r²SCAN gives YSbS (P4/nmm) a DOS at the Fermi level (SOC included) of 0.07 per eV per atom.
r²SCAN gives Y5Fe2Au (I4/mcm) a formation energy of -0.19 eV/atom.
r²SCAN gives CeY$_3$N$_4$ (Cmmm) an electronic DOS at the Fermi energy of 0.41 per eV per atom.
r²SCAN+U predicts that MnCrVO$_4$ (Imma) has a n(O 2p) per atom summed over filled states of 5.1 and an occupied O 2p band center relative to the valence band maximum of -4.62 eV.
r²SCAN gives Y$_3$Mg$_3$PtSi$_2$ (P-62m) a real relative permittivity (n² − k²) at 633 nm of 0.36 and an imaginary dielectric function ε$_2$(633 nm) of 21.
r²SCAN gives RbAg$_2$ZnF$_5$ (Immm) a V$_{zz}$ at the Rb nucleus of 4.23 ×10²¹ V/m², a quadrupole asymmetry parameter for rubidium of 0.05, a modulus of the rubidium nuclear quadrupole coupling e²Qq/h of 13.7 MHz, a highest Rb NQR frequency of 6.83 MHz, a V$_{zz}$ at the Ag nucleus of 4.40 ×10²¹ V/m² and a quadrupole asymmetry parameter for silver of 0.71.
r²SCAN gives Cu5AlSi2 (Pbam) an ω$_p$ of 6.64 eV, a Fermi velocity v$_F$ (rms) of 8.98 ×10⁵ m/s, a ρ$_0$ × λ of 10.5 ×10⁻¹⁶ Ω m², a minimum plasma frequency of 6.52 eV, a Drude plasma energy (maximum over directions) of 6.72 eV and a resistivity scaling figure of merit ρλ for the best axis of 10.2 ×10⁻¹⁶ Ω m².
r²SCAN predicts that La$_6$AgAl (I4/mmm) has a cell volume per atom of 31.6 Å3/atom.
r²SCAN predicts that Sc$_6$Co$_2$Zn (Immm) has a maximum spin moment within an atomic sphere of 0.50 μ_B.
r²SCAN predicts that Cu2InVS4 (Ama2) has a c-axis hole effective mass of 1.9 m₀, a hole effective mass along the a axis of 1.9 m₀ and a hole effective mass along [010] of 6.8 m₀.
r²SCAN predicts that Nd2Rh2In (P4/mbm) has a volume-specific absorption cross-section σ$_{abs}$/V of a small sphere in H₂O (400–700 nm) of 15 μm²/μm³ and a volume-specific absorption cross-section σ$_{abs}$/V of a small sphere in H₂O (700–1350 nm) of 4.2 μm²/μm³.
r²SCAN+U gives Ba$_2$LaMoO$_6$ (C2/m) an elastic tensor component C$_{11}$ of 207 GPa, an elastic tensor component C$_{12}$ of 74.1 GPa, an elastic tensor component C$_{13}$ of 103 GPa, an elastic tensor component C$_{22}$ of 200 GPa, an elastic tensor component C$_{23}$ of 100 GPa and an elastic tensor component C$_{33}$ of 195 GPa.
r²SCAN predicts that Sr$_2$YCu$_2$GaO$_7$ (Ima2) has a mean Cu spin moment together with the spin it induces in its surroundings of 0.62 μ_B.
r²SCAN gives Tb$_2$Ir$_3$Ge$_5$ (Ibam) a n(Ge 4p) per atom summed over filled states of 2.8 and a centroid of the occupied Ge 4p PDOS (E$_F$ = 0) of -4.05 eV.
r²SCAN predicts that the 151Eu Mössbauer effect in Eu$_2$FeVO$_6$ (P2$_1$/c) has a Eu Mössbauer shift δ (w.r.t. EuF$_3$) of -5.6 mm/s.
r²SCAN gives Au$_8$Sb (I4/mmm) a n(Au 5d) per atom summed over filled states of 9.8, a centroid of the occupied Au 5d PDOS (E$_F$ = 0) of -4.34 eV, a n(Sb 5s) per atom summed over filled states of 1.9, a centroid of the occupied Sb 5s PDOS (E$_F$ = 0) of -9.34 eV, a n(Sb 5p) per atom summed over filled states of 3.5 and a centroid of the occupied Sb 5p PDOS (E$_F$ = 0) of -4.29 eV.
r²SCAN+rVV10 predicts that Ba$_4$AsPCl$_2$ (P2/m) has an electron DOS effective mass of 1.1 m₀, an effective DOS N$_c$ (T = 300 K) of 2.9e+19 per cm³, an energy separation to the next conduction band of 0.00 eV, an effective mass (holes) of 2.9 m₀, an effective hole mass for density of states calculations of 5.6 m₀ and an effective density of states for holes at T = 300 K of 3.3e+20 per cm³.
r²SCAN gives La2InGe2 (Pbam) a V$_{zz}$ at the In nucleus of -10.1 ×10²¹ V/m², a quadrupole asymmetry parameter for indium of 0.65, a modulus of the indium nuclear quadrupole coupling e²Qq/h of 189 MHz and a highest In NQR frequency of 30.4 MHz.
r²SCAN predicts that Y$_5$CoRh$_4$ (P4/mmm) has a volume-specific absorption cross-section σ$_{abs}$/V of a small sphere in H₂O (400–700 nm) of 21 μm²/μm³ and a volume-specific absorption cross-section σ$_{abs}$/V of a small sphere in H₂O (700–1350 nm) of 6.4 μm²/μm³.
r²SCAN with spin–orbit coupling predicts that BaSnS2 (P21/c) has a valence-band spin splitting Δ$_v$ of 0.00 meV, a spin-splitting coefficient α$_{VB}$ of 0.00 eV Å, a conduction band spin-splitting energy of 0.00 meV and a SOC-induced spin-splitting parameter α (conduction band) of 0.00 eV Å.
r²SCAN predicts that NaLa$_2$PaN$_4$ (Fmm2) has a cell volume per atom of 17.0 Å3/atom.
r²SCAN predicts that Mn2Au6In (C2/m) has a cell volume per atom of 17.6 Å3/atom.
r²SCAN predicts that Sc$_2$MgMnC (P4/mmm) has a calculated energy band gap of 0.00 eV.
r²SCAN+rVV10 predicts that BaLaCuTe$_2$S (Cmcm) has an occupied S 3p band center relative to the valence band maximum of -3.06 eV.